Computed values

Task: estimate the BEEF-vdW on rescaled rev-vdW-DF2 geometries result for Nb-doped Rh(100) (one substitutional dopant, site 1.8 Å below the surface) (remark: the same calculation in rev-vdW-DF2 missed its lab check on pure metals).
Answer: substitution energy (Nb taken from solid Nb, Rh returned to solid Rh) -2.16 eV and segregation energy (from the like site 3.7 Å deep, negative if this site is favored) -0.50 eV